Calculated properties

crystal  space group  case  functional  remark  result
(110)-oriented cubic MgScAu2 surface  Fm-3m  film thickness 14.0 Å  r2SCAN-L  -  vacuum work function 3.75 eV
(101)-oriented tetragonal MnAl surface  I41/amd  film thickness 6.6 Å  DFT-PBEsol  -  average nearest-neighbor distance 2.551 Å; geometric slab thickness excluding atomic radii 5.638 Å; closest atom–atom distance 2.518 Å
Mg3Ga2Al  Ibam  -  DFT-HSE06  -  calculated E_g 0.00 eV
(010)-oriented orthorhombic Ir5RhAl6 surface  Cmmm  film thickness 12.7 Å  DFT-HSE06  -  vacuum work function 5.18 eV
Ca3Cu4  R-3  -  rMS-RPBEl  -  DOS near E_F (about ±0.4 eV) 0.451 states/eV per atom
tetragonal LaZnAl  P4/nmm  gallium-for-aluminum substitution, 1 in every 8 substituted  r2SCAN+SOC  -  substitution energy -0.18 eV
Ba2SrRuO6  R-3  S substituting for O, 1 in 18  MS-PBEl  not the ground state  DOS near E_F (about ±0.4 eV) 0.349 states/eV per atom; spin polarisation near the Fermi level 86.66 %; total spin magnetic moment of the cell 6 Bohr magnetons; largest local magnetic moment (spin contribution) 1.397 Bohr magnetons
(100)-oriented orthorhombic Ag2H2F5 surface  Immm  film thickness 3.5 Å  DFT-HSE06  -  DOS near E_F (about ±0.2 eV) 0.337 states/eV per atom
Pb4SnSe2Te3  Imm2  neutral Te vacancy (site 3 of 3), 30-atom cell, from the pure elements  DFT-r2SCAN  -  ΔE_f 2.24 eV
tetragonal Hf3Mn2Ir  P4/mmm  -  DFT-PBEsol  -  elastic stiffness c13 127.9 GPa; elastic stiffness c33 340.1 GPa; elastic stiffness c44 60.17 GPa; largest local magnetic moment (spin contribution) 0.380 Bohr magnetons; polycrystalline Poisson's ratio ν (Hill average) 0.333
chalcostibite CuSbS2  -  vanadium-for-antimony substitution, 1 in every 8 substituted  DFT-PBEsol  -  total spin magnetic moment of the cell 2 Bohr magnetons; largest local magnetic moment (spin contribution) 1.710 Bohr magnetons
triclinic GeSiC  P1  neutral missing germanium atom (site 1 of 4), 48 atoms/cell  r2SCAN+SOC  -  DOS near E_F (about ±0.4 eV) 0.117 states/eV per atom
monoclinic Cs2KHSe2O8  C2/m  -  DFT-PBEsol  -  Debye temperature from elastic constants 191.8 K
orthorhombic Cs2PdTe2  Pbam  -  DFT-PBEsol  -  heat of formation -0.83 eV per atom
tetragonal Ca2CuO2Cl2  I4/mmm  -  r2SCAN+D3(BJ)  doubtful: it includes the strain energy of another functional's geometry  heat of formation -2.38 eV per atom
tetragonal Mn3FeAl4  P4/mmm  zinc-for-iron substitution, 1 in every 4 substituted  DFT-PBEsol  -  substitution energy 0.75 eV
(110)-oriented orthorhombic AuAg surface  Pmma  film thickness 12.2 Å  HSEsol  -  DOS near E_F (about ±0.2 eV) 0.249 states/eV per atom
monoclinic Pb4SnS4Se  Cm  neutral missing sulfur atom (site 1 of 4), 30-atom cell, μ_i = μ_i(pure element)  PET-MAD-S 1.6 (machine-learned potential)  -  ΔE_f 2.83 eV
trigonal Mg3RuZn8  P3m1  neutral missing zinc atom (site 1 of 4), 36 atoms/cell  r2SCAN-L  -  DOS near E_F (about ±0.4 eV) 0.285 states/eV per atom
tetragonal Y4FeZn3  P4/mmm  neutral zinc-on-iron antisite defect, 32 atoms/cell  DFT-PBEsol  -  DOS near E_F (about ±0.4 eV) 0.985 states/eV per atom; spin polarisation near the Fermi level -21.27 %; largest local magnetic moment (spin contribution) 1.302 Bohr magnetons
Mg3Ir2Ag  P4/mmm  (110) surface, 6.7 Å film  DFT-r2SCAN  -  vacuum work function 4.35 eV
hexagonal LaH3O3  P63/m  (0001) surface, 7.6 Å film  BLYP  doubtful: it includes the strain energy of another functional's geometry  surface energy 0.48 J/m²
Mg6CuGa2  P-62m  neutral Ga vacancy, 27-atom cell  DFT-r2SCAN  -  mean radial displacement of the defect's first coordination shell (positive outward) 0.010 Å; largest atomic shift in the host crystal 0.152 Å
monoclinic Hf2Pt3S7Se3  Cm  2D form, 2-layer  rVV10  doubtful  E_vac − E_VBM 5.56 eV